First-principles data

Task: estimate the r²SCAN+rVV10 result for La2PtTe (R-3m).
Answer: interband imaginary permittivity ε″ at 0.5 eV 44, interband imaginary permittivity ε″ at 0.75 eV 21, interband imaginary permittivity ε″ at 1 eV 18, interband imaginary permittivity ε″ at 1.25 eV 11, interband imaginary permittivity ε″ at 1.5 eV 9.6 and interband imaginary permittivity ε″ at 2 eV 3.5

Task: estimate the r2SCAN result for Zr2ZnIn3 (Cmmm).
Answer: zz component of the Zr electric-field-gradient tensor in its principal axis system 3.61 ×10²¹ V/m², asymmetry parameter of the electric field gradient at Zr 0.74, abs(CQ) for Zr 15.4 MHz, Zr NQR frequency ν_NQR (highest line) 4.25 MHz, zz component of the Zn electric-field-gradient tensor in its principal axis system 4.49 ×10²¹ V/m² and asymmetry parameter of the electric field gradient at Zn 0.27